Simulation summary

With transition-state theory on RPBE with r2SCAN+rVV10's prefactor, we obtain for a single palladium adatom at an A-type step, with its square microfacet, on Re(0001) (remark: the same calculation in r2SCAN+rVV10 missed its lab check on barriers) a rate per path of descending the step by a hop (25 °C) of 150000 s⁻¹, a rate per path of descending the step by a hop (100 °C) of 4.4e+06 s⁻¹, a rate per path of descending the step by a hop (250 °C) of 2e+08 s⁻¹ and a rate per path of descending the step by a hop (400 °C) of 1.6e+09 s⁻¹. Calculations on a single Au adatom at a close-packed step of Ir(100) with transition-state theory on r2SCAN+rVV10 (remark: this method missed its lab check on barriers) yield a rate per path of descending the step by a hop (25 °C) of 1.1 s⁻¹, a rate per path of descending the step by a hop (100 °C) of 320 s⁻¹, a rate per path of descending the step by a hop (250 °C) of 210000 s⁻¹ and a rate per path of descending the step by a hop (400 °C) of 7.5e+06 s⁻¹.